First-principles data

Q: What does HSE06 hybrid DFT give for a sheet of GeBiSbSe4 (-1.2% biaxial strain in its plane)?
A: The calculated minimum vertical band gap is 0.782 eV.

Task: estimate the DFT (PBEsol) result for Mg2AsCl (space group P3m1) (+1.2% biaxial strain in the (0001) plane).
Answer: strain component in the direction normal to (0001) -0.626 %

Task: estimate the DFT (PBE) result for In2GeSiO7 (space group Cm).
Answer: electron effective mass 0.29 m_e

Task: estimate the DFT (PBEsol) result for RuCo3 (space group No. 166).
Answer: formation energy per atom 0.15 eV atom⁻¹

Q: What does SCAN give for BaBiS2Br (space group No. 107) (remark: doubtful: it includes the strain energy of another functional's geometry)?
A: The formation energy per atom is -1.21 eV atom⁻¹.

Task: estimate the GFN1-xTB (tight binding) result for Ga4SnO8 (space group No. 12).
Answer: lowest ω_opt(Γ) (< 0 if imaginary) 75.96 cm^-1

Q: What does SevenNet-0 (machine-learned potential) give for Bi2RuAlO6 (space group P4/mmm)?
A: The average volume per atom is 11.9 Å³ per atom.

Q: What does PET-OMat-S (machine-learned potential) give for In2B2P3As (space group No. 6) (remark: without LO-TO splitting)?
A: The highest-frequency Γ mode without LO–TO splitting is 654 cm^-1.

Task: estimate the PET-OMAD-S+D3(BJ) (machine-learned potential) result for HgGa2S4 (space group P-42m).
Answer: formation energy per atom -0.65 eV atom⁻¹

Q: What does DFT (PBE) give for CrCdTe2 (space group No. 160)?
A: The electronic density of states near the Fermi level (within about 0.2 eV) is 0.530 states/eV per atom, the average Fermi velocity is 3.317 10⁵ m/s, the electron spin polarization in an energy window around EF is 100 % and the highest spin moment of any atom is 3.682 μ_B.

In experiments on unstrained CaS (oldhamite, Fm-3m), the density is 2.589 g/cm³ (calculated from X-ray cell).
Q: What does DFT (PBE) give for rocksalt CaS (space group No. 225) (-1.5% biaxial strain in the (001) plane)?
A: The density is 2.641 g/cm^3, the mean NN distance is 2.811 Å, the d_min(Ca–first shell) is 2.811 Å, the largest Ca–ligand distance in the first coordination shell is 2.870 Å and the strain component in the direction normal to (001) is 0.582 %.

Task: estimate the DFT (PBEsol) result for HfN (space group No. 194).
Answer: electronic density of states near the Fermi level (within about 0.2 eV) 0.257 states/eV per atom